DFT results

Cd2HgBeTe4 [Cm]
functional: GGA-PBEsol
heat of formation: -0.27 eV per atom

Ru2MoNiAl4 [P4mm]
functional: PET-OMat-S (machine-learned potential)
heat of formation: -0.49 eV per atom

GeAs2O7 [P63/m]
functional: GGA-PBEsol
heat of formation: -1.34 eV per atom

RuRhP [F-43m]
functional: MS1
heat of formation: -0.47 eV per atom